{"formula": "Sc2BiSbO8", "sg": "Immm", "xc": "GGA-PBEsol", "longitudinal wave speed cL in a polycrystal [km s⁻¹]": 6.737, "isotropic aggregate VS [km s⁻¹]": 3.630, "θD from elastic constants [K]": 522.0}
{"formula": "InAl5Sb2As4", "sg": "Pm", "xc": "PET-MAD-S 1.6 (machine-learned potential)", "longitudinal wave speed cL in a polycrystal [km s⁻¹]": 4.897, "isotropic aggregate VS [km s⁻¹]": 2.746, "θD from elastic constants [K]": 307.5}